First-principles data

According to r²SCAN, BaCaPtAs2 (P21) has a total magnetic moment per atom of 0.00 μB/atom.